First-principles data

With r2SCAN+rVV10, we obtain for one CH4 molecule in low-density a-SiO2 (saddle-point configuration at one amorphous cell's Si10O10 ring bottleneck, nearest atom 2.79 Å from the center in the gas-free matrix, minimum penetrant–matrix distance H–O 2.42 Å) (remark: the glass is a bond-switching model) a guest harm. vib. freq. (7th highest, glass fixed) of 1320 cm^-1, a guest harm. vib. freq. (8th highest, glass fixed) of 1320 cm^-1, a guest harm. vib. freq. (9th highest, glass fixed) of 1310 cm^-1, a guest harm. vib. freq. (10th highest, glass fixed) of 260 cm^-1, a guest harm. vib. freq. (11th highest, glass fixed) of 250 cm^-1 and a guest harm. vib. freq. (12th highest, glass fixed) of 210 cm^-1.